Computed values

Task: estimate the DFT-PBEsol result for orthorhombic ordered Ge0.25Si0.75O2 (Cmmm) (under biaxial strain of +0.8% in the (001) plane).
Answer: a 6.036 Å, b 6.083 Å, lattice parameter c 5.442 Å, density 4.735 g/cm^3, average nearest-neighbor distance 1.779 Å and shortest Si–X distance (X in the first shell) 1.762 Å